Computed values

* O diffusion along the Σ3 (112)[1-10] symmetric tilt grain boundary in bcc Nb: RPBE (remark: the same calculation in r2SCAN missed its lab check) ΔE_sub of O relative to the most stable O state there 1.88 eV, relative energy of interstitial O, referenced to the most stable O state there 0.00 eV